First-principles data

formula & symmetry & theory & calculated lowest direct bandgap [eV] \\
\hline
B$_{2}$PAs & I$\bar{4}$2d, tetragonal & HISS & 2.431 \\